Calculated properties

## RbNaPH in P3m1
GGA-PBEsol results
hole mass (harmonic mean over directions): 1.210 m_e
shear modulus (Hill average): 10.34 GPa
Young's modulus (Hill average): 25.88 GPa
elastic constant C11: 43.35 GPa
elastic constant C12: 16.34 GPa